Formula; Symmetry; System; Theory; Remark; Result
interstitial H near the interface of Al2O3 on As-terminated In0.5Ga0.5As(001); -; 1.3 Å into the In0.5Ga0.5As from interface 2, the lower As-terminated (001) face of In0.5Ga0.5As against Al2O3, bonded to 1 As at charge +1, bonded to 1 As at charge -1, Fermi level at the VBM of In0.5Ga0.5As, against H2 molecules; r2SCAN; "one site in one model; not converged with the cell's size; not checked against measurements"; ΔH_f (q = -1) 0.53 eV
freestanding (011)-oriented Hf₀.₅Zr₀.₅O₂ thin film 8 cation layers thick, cut from the ferroelectric orthorhombic Pca2_1 phase; -; polar axis c, Hf and Zr in alternate planes, 1×2 cell, with 1 × (F⁻ added on the positive face and O replaced by F on the negative face) per 75 Å² cell; r2SCAN+rVV10; "not checked against measurements; the k-mesh can miss a band edge"; "IE (positive polar face) 6.91 eV; ionization energy of the negative polar surface 7.13 eV; electron affinity χ of the positively poled surface 3.06 eV; EA (negative polar face) 3.27 eV; theoretical bandgap energy (counting any surface states) 3.85 eV"
hydroxylated monoclinic HfO₂(001) with a bridging OH coverage of 7.6 per nm²; -; etch step *Hf + *OH + HCl(g) + H2O(g) → *Hf-Cl + H2O(g) + H2O(g) (HCl turning OH into H2O, with H2O as the proton's relay), 1.06 nm² cell; r2SCAN+rVV10; not checked against measurements; "ΔE (separated reactants → separated products) 0.29 eV; reaction energy from the separated reactants to the separated products, at the best site found 0.08 eV; ΔE from separated reactants to adsorbed products, prior to desorption -1.83 eV"
gaseous SiH2(OMe); -; name: dihydrido(methoxo)silicon; ωB97M-V without VV10//ωB97X-D3(BJ); not checked against measurements; orientationally averaged static electronic polarizability 7.47 Å³
amorphous mixed oxide of indium, gallium and zinc in the atomic proportions 1:4:1; -; "O atom (bonded to 3 Ga; 3.97 Å from the defect) at an O vacancy (charge +2; the missing O was bonded to 3 Ga; nearest metals Ga at 1.8 Å, Ga at 2.1 Å, Ga at 2.3 Å, In at 2.8 Å and Ga at 3.3 Å)"; r2SCAN; "such values missed their lab check; a learned potential made the glass; includes a lasting rearrangement of the glass"; "¹⁷O quadrupole coupling C_Q (eQV_zz/h) 5.31 MHz; quadrupolar asymmetry parameter η_Q 0.32"
dried amorphous SiO2, with strained, exposed Si and 1.4 free OH per nm²; -; "Hf atom (in C11H13Hf; bonded to 11 C, and to O of the surface) of reacted HfCp2Me2 (split into C11H13Hf (on O) and CH3 (on Si)), coverage 0.69 per nm²"; r2SCAN on r2SCAN+rVV10 geometries; "one small patch, and a learned potential made the glass; the surface is metastable, as it has a lower form; other products may be lower"; "Hf Bader charge (ground state) 2.23 e; final-state Bader charge of Hf, including the core-hole charge 2.15 e; change in adsorbate Bader electron population from the ground state to the core-hole state (overestimates electron transfer) 0.18"
OH adsorbed on amorphous Al2O3 with 7.2 F per nm²; -; coverage 0.90 per nm², intact; rev-vdW-DF2//r2SCAN+rVV10; "not checked against measurements; one small patch, and a learned potential made the glass; the surface is metastable, as it has a lower form"; electronic adsorption energy ΔE_ads, exothermic negative -2.17 eV
an isolated pair of neutral H and Ta atoms; -; lowest electronic state found, spin-unrestricted; scalar-relativistic r2SCAN; -; "spin-squared expectation value ⟨S²⟩ at 0.3 Å 12; spin-squared expectation value ⟨S²⟩ at 0.35 Å 12; spin-squared expectation value ⟨S²⟩ at 0.4 Å 12; spin-squared expectation value ⟨S²⟩ at 0.45 Å 6.02; spin-squared expectation value ⟨S²⟩ at 0.5 Å 6.01; spin-squared expectation value ⟨S²⟩ at 0.6 Å 2.01"
Heusler YPd₂Pb; -; r2SCAN structure; r2SCAN with spin–orbit coupling; the lattice has imaginary phonons at 295 K in one or more functionals; ρ₀λ figure of merit in the constant-mean-free-path approximation 14.6 ×10⁻¹⁶ Ω m²
the reaction SiH2CH2CHCH2* → SiHCH2CHCH2* + H* on Ni-terminated δ-Ni2Si(100) (axes b < a < c); -; -; RPBE//rev-vdW-DF2; -; transition-state energy relative to the adsorbed reactant 0.41 eV
aqueous half-reaction [FeF3(H2O)3] + e⁻ ⇌ [FeF3(H2O)2]⁻ + H2O; -; -; ωB97M-V/SMD//B3LYP-D4 with no outer waters and a literature proton hydration energy; "this method missed its lab check; the method's mean absolute error on like measurements is 0.49 V"; standard potential E° vs. SHE 0.17 V
a 6-atom Mn cluster on bare TiN(111), ending in Ti; -; unreacted with the surface; PBEsol; "the same calculation in r2SCAN+rVV10 missed its lab check; a larger cell may hold a lower, longer shape; the slab's magnetism may be an artefact"; energy of the heaped or upright form less the flat-lying form 1.12 eV
the gas-phase dissociative ionization e⁻ + MgEtCl → MgEt + Cl⁺ + 2 e⁻; -; -; B2GP-PLYP-D3(BJ)//ωB97X-D3(BJ); not checked against measurements; thermochemical onset at 0 K 17.70 eV
C54 TiSi₂; -; substitutional Re on the Ti site; RPBE; not checked against measurements; "defect relaxation volume -5.8 Å³; strain derivative of the formation energy under tensile biaxial strain in the (001) plane 78 meV/%; dE_f/dε (uniaxial stress ∥ [100], tensile ε > 0) 39 meV/%"
reduced-density amorphous InGaZnO₄ (ρ = 4.75 g cm⁻³); -; "Zn atom (bonded to 3 O; 3.97 Å from the defect) at an O vacancy holding one H (charge +1; as H on metal; the missing O was bonded to 2 Ga and 1 Zn; nearest metals Zn at 2.0 Å, Ga at 2.5 Å, Ga at 3.3 Å, In at 3.6 Å and In at 3.7 Å)"; HSE06 on r2SCAN geometries; "such values missed their lab check; a learned potential made the glass; includes a lasting rearrangement of the glass"; C_Q (e²qQ/h) of ⁶⁷Zn 50.1 MHz
AlBr₂I⁺ → Br⁺ + AlBrI in the gas phase; -; -; ωB97M-V//ωB97X-D3(BJ); not checked against measurements; dissociation energy at 0 K 6.04 eV
gas-phase reaction GeCl3(hmds) → GeCl3 + hmds; -; hmds: bis(trimethylsilyl)amido; a collision-limit estimate on PBE0-D3(BJ); not checked against measurements; "log10(k∞,max/s⁻¹) at 200 °C -17.7; log10(k∞,max/s⁻¹) at 300 °C -10.9; log10(k∞,max/s⁻¹) at 400 °C -6.1"
lanthanum-doped wurtzite GaN (8.33% of cation sites); -; (0001) film at +2% biaxial strain, one quasi-random Ga44La4N48 cell, lowest unconstrained path found for polarization reversal in 48 formula units; PBEsol; not checked against measurements; ferroelectric switching barrier 76.8 meV per formula unit
wurtzite AlN with Ca on 16.7% of the cation sites and Zr on 16.7% of the cation sites; -; (0001) film at -2% biaxial strain, one quasi-random Al32Ca8Zr8N48 cell, single domain; r2SCAN; not checked against measurements; "second-order elastic constant C11 277 GPa; second-order elastic constant C12 137 GPa; second-order elastic constant C13 120 GPa; second-order elastic constant C33 260 GPa; second-order elastic constant C44 67 GPa"
H₂* + F* → HF* + H* step on the Al-terminated (110) facet of Al₃Ti; -; -; harmonic transition-state theory on r2SCAN+rVV10//rev-vdW-DF2; "the same calculation in rev-vdW-DF2 missed its lab check on barriers; the saddle has no imaginary mode on a rigid slab; DFT didn't follow the whole path"; "lg(k_f/s⁻¹) at 200 °C, site-normalised, unit coverages -3.8; lg(k_f/s⁻¹) at 300 °C, site-normalised, unit coverages -1.6; lg(k_f/s⁻¹) at 400 °C, site-normalised, unit coverages 0.0; log10 of the backward rate constant in site⁻¹ s⁻¹ at 300 °C and unit coverages 10.7"
amorphous gallium zinc oxide with an atomic Ga:Zn ratio of 1:2; -; "O atom (bonded to 1 Ga and 2 Zn; 2.84 Å from the defect) at interstitial H (charge -1; as H on metal; nearest metals Zn at 1.6 Å, Zn at 1.7 Å, Zn at 2.9 Å, Ga at 3.0 Å and Zn at 3.2 Å)"; LAK on r2SCAN geometries; "such values missed their lab check; a learned potential made the glass; usually not the lowest form at this charge"; ¹⁷O quadrupole coupling C_Q (eQV_zz/h) 4.33 MHz
Me-amd adsorbed on Si-terminated MnP-type RhSi(011) (axes b < a < c); -; Me-amd: N,N'-dimethylacetamidinate; optB88-vdW//rev-vdW-DF2; the same calculation in rev-vdW-DF2 missed its lab check; energy of formation from CH₄(g), NH₃(g) and H₂(g) 2.45 eV
H interstitial in amorphous In-Ga-Zn-O (In:Ga:Zn = 1:2:1); -; -; HSE06 (relaxed in HSE06); "a learned potential made the glass; probably too shallow; leaves out levels buried in the valence band"; site-to-site spread (SD) of the occupied H Kohn-Sham eigenvalue, charge state -1 0.17 eV
F-43m SiGe containing 3.7×10²⁰ cm⁻³ of P_Si defects (1.56% of Si sites); -; ordered alloy, periodic array of neutral dopants, at the undoped r2SCAN lattice, no spin-orbit coupling; TASK on r2SCAN geometries; not checked against measurements; "ΔE_VBM (doped minus undoped, host cores aligned) -0.028 eV; valence-band-edge spectral weight after doping 99 %; VBM weight on P 0.6 %; change in CBM energy due to doping, with the host atom cores as reference -0.050 eV; unfolded spectral weight of the conduction band minimum 96 %; P character at the bottom of the conduction band 3.7 %"
gas-phase ligand-exchange reaction SiH₂I₂ + Zn(C₂H₅)₂ → SiH₂ICH₂CH₃ + Zn(C₂H₅)I; -; -; r2SCAN-D4//ωB97X-D3(BJ); not checked against measurements; Δ_rH(298 K) -116.1 kJ mol⁻¹
CH₃CH₂OH* dissociation to CH₂CH₂OH* and H* on the Ru(0001) surface with 1.9 preadsorbed EtCp ligands per nm²; -; 1.59 nm² cell; optB88-vdW//rev-vdW-DF2; not checked against measurements; ΔE_r (each adsorbed species calculated separately) -0.06 eV
AuAl; P2₁/m, monoclinic; jump of one matrix gold atom into an adjacent vacant gold site, 3.43 Å jump with fractional vector 0, -1, 0, from the 2e Au site whose nearest neighbor is Al at 2.61 Å to an equivalent one, cell with β = 92°; r2SCAN + a wind-force scattering model; "this method missed its lab check; may depend on the cell's size"; electron-wind coefficient K = Z*_wind ρ for current along the jump (negative for a push along the electron flow) -141 micro-ohm cm
gas-phase reaction CH2CHCHCCCH2 → CH2CCHCCCH2 + H; -; -; a collision-limit estimate on ωB97M(2)//PBE0-D3(BJ) with Lindemann falloff; not checked against measurements; log10 of the upper-bound rate coefficient in s⁻¹ (300 °C, 100 Pa N₂ buffer gas) -17.3
gaseous AsH2(OtBu); -; -; PBE0-D3(BJ); -; "As-H bond length (central atom to ligand) 1.532 angstrom; As-O bond length (central atom to ligand) 1.782 angstrom; intrinsic atomic orbital charge on the central As 0.51 e; Bader charge of the central As atom 1.18 e"
amorphous mixed oxide of indium, gallium and zinc in the atomic proportions 3:1:2; -; O atom (bonded to 2 In, 1 Ga and 1 Zn at 1.80 to 2.28 Å), defect-free, quenched sample 6; r2SCAN with semicore states; "such values missed their lab check; a learned potential made the glass"; ¹⁷O quadrupole coupling C_Q (eQV_zz/h) -2.03 MHz
first intermediate of Si–O bond scission in Si(OH)₃-OSiH₃ (SiO₂ cluster model) by aqueous HF₂⁻; -; "2 further explicit waters, etchant at 1 mol/L, associative path; at this point: adduct"; ωB97M-V/SMD//B3LYP-D4; -; "WBI(Si–O_leaving) 0.66; IAO charge on the central Si atom 1.91 e; leaving O atom charge (IAO) -1.03 e; Wiberg bond order (WBO) of the new silicon–fluorine bond 0.46"
gadolinium-doped Hf₀.₅Zr₀.₅O₂ in the polar Pca2_1 phase, Gd on 6.25% of cation sites with compensating V_O on 1.56% of O sites; -; (111) film at +2% biaxial strain, one quasi-random Hf15Zr15Gd2O63 cell, uniform polarization reversal with the polar and spacer layers swapping roles; r2SCAN; not checked against measurements; "energy of the switched state referenced to the as-built state, dopants staying on the same sites 9.0 meV per formula unit; P_s along c (ΔP/2) 39.9 μC/cm2"